Computed values

| compound | symmetry | system | theory | remark | mean electron effective mass [m_e] |
|---|---|---|---|---|---|
| SnO<sub>2</sub> (tin dioxide) | P6<sub>3</sub>mc | 2D sheet, 2 layers | r2SCAN+D3(BJ) | - | 0.30 |
| Sn<sub>2</sub>SSe<sub>3</sub> | P2<sub>1</sub>/m | - | r2SCAN+D3(BJ) | doubtful | 0.35 |
| ScZnAlO<sub>4</sub> | R3m | - | DFT (PBEsol) | - | 0.40 |
| alpha-mercuric iodide | P4<sub>2</sub>/nmc | 2D sheet, 1 layer | GLLB-SC | - | 0.50 |
| CsRbPdBr<sub>6</sub> | F-43m | - | r2SCAN meta-GGA | - | 0.55 |
| NiAs<sub>2</sub> (nickel diarsenide) | C2/c | - | DFT (PBEsol) | doubtful: the gap is so narrow that the bands may be inverted | 0.67 |
| BiSbTe<sub>3</sub> | R3m | 2D sheet, 2 layers | PBE+D3(BJ) | - | 0.09 |
| InGa2Al3Sb6 | C2 | - | r2SCAN meta-GGA | doubtful | 0.13 |
| SnPb<sub>2</sub>Mg<sub>3</sub>Se<sub>6</sub> | C2/m | - | DFT (PBEsol) | doubtful | 0.25 |
| NaLi2Ag2F5 | Imm2 | - | vdW-DF | - | 0.56 |
| 2H-molybdenum ditelluride | P6<sub>3</sub>/mmc | - | vdW-DF-cx | - | 0.52 |
| CuZnCdScS<sub>4</sub> | I-4 | - | DFT (PBEsol) | doubtful | 0.34 |
| B<sub>2</sub>CSe | R3m | 2D sheet, 1 layer | LAK | - | 0.45 |
| Cs<sub>3</sub>Sn<sub>2</sub>PbBr<sub>9</sub> | P-3m1 | - | DFT (PBE) | - | 0.18 |
| MgNi<sub>2</sub>O<sub>4</sub> | I4<sub>1</sub>/a | - | mBJ | - | 2.18 |
| MgZnHfSnO6 | R3 | - | TASK | - | 0.42 |
| 2H-WSSe | P6<sub>3</sub>mc | 2D sheet, 1 layer | PBE+D3(BJ) | doubtful | 0.69 |
| Ti4Co3IrSb4 | P-43m | - | r2SCAN meta-GGA | - | 1.71 |
| Y3In3Al2N8 | Cm | - | DFT-LDA | - | 0.45 |
| In<sub>3</sub>AlGa<sub>2</sub>S<sub>2</sub>Se<sub>4</sub> | Cm | - | PBE+D3(BJ) | - | 0.13 |
| CdGeI4 | Pm | - | r2SCAN+rVV10 | - | 0.65 |
| CaMgCo<sub>4</sub>S<sub>8</sub> | F-43m | - | SCAN | - | 0.51 |
| Sr<sub>2</sub>ZnN<sub>2</sub> | I4/mmm | - | PW91 | - | 0.34 |
| WMoS<sub>3</sub>Se | Pm | 2D sheet, 2 layers | GLLB-SC | doubtful | 0.48 |